Computed values

Task: estimate the DFT-PBEsol result for HfAs2 (space group Pnma) (r2SCAN structure, axes b < a < c).
Answer: ballistic conductance per area (across the (001) plane) 0.0519 ×10¹⁵ S/m², ballistic conductance per area (across the (100) plane) 0.102 ×10¹⁵ S/m², ballistic conductance per area (across the (010) plane) 0.0653 ×10¹⁵ S/m², ballistic conductance per area (across the (110) plane) 0.0773 ×10¹⁵ S/m², ballistic conductance per area (across the (101) plane) 0.0902 ×10¹⁵ S/m² and ballistic conductance per area (across the (011) plane) 0.0643 ×10¹⁵ S/m²

Task: estimate the hybrid DFT (HSE06) result for the B vacancy (V(B)) in c-BN (charge 0, spin 3/2, about Td symmetry, nucleus: N with 4 B at 1.56 to 1.58 Å, 2.45 Å from the atom with the most spin, mean of 12 alike).
Answer: isotropic ¹⁴N hyperfine coupling a 2.25 MHz, axial ¹⁴N hyperfine coupling b (A∥ = a + 2b) 0.84 MHz, quadrupole coupling eQVzz/h of ¹⁴N 0.20 MHz, field-gradient asymmetry η 0.01, net spin on the atom (in its Voronoi cell) 0.038 electrons and net s spin on the atom (in its PAW sphere) 0.003 electrons

Q: What does ωB97M(2) with measured sublimation enthalpies give for the reaction MoO2Br2(g) + 3 SiH4(g) → Mo(s) + SiBr2(g) + 2 SiO(g) + 6 H2(g) (remark: the same calculation in ωB97M-V missed its lab check)?
A: The reaction enthalpy at 298 K is 2.41 eV.

Task: estimate the r2SCAN with HSE06 band edges result for H incorporated on the Se sublattice (H(Se)) in ZnSe (with the pure elements as reservoirs) (remark: not checked against measurements).
Answer: formation energy with Fermi level in mid gap 3.04 eV and most stable charge with Fermi level in mid gap 1 e